- low quartz (SiO<sub>2</sub>), Pb<sub>Si</sub> center, sublattice concentration 1/9: MACE-MPA-0 (machine-learned potential) substitution energy 7.58 eV
- Cu3 In3 Ni4 in P-3m1, #164, Zn<sub>Cu</sub> center (6-fold site), sublattice concentration 1/9: PET-MAD-S 1.6 (machine-learned potential) substitution energy -0.73 eV
- Ca3 Ge4 Ru4 in I-43m, #217, Zn<sub>Ge</sub> center, sublattice concentration 1/12: r2SCAN substitution energy 1.62 eV
- L12 Pt<sub>3</sub>Ag, As<sub>Ag</sub> center, sublattice concentration 1/8: r2SCAN substitution energy -0.02 eV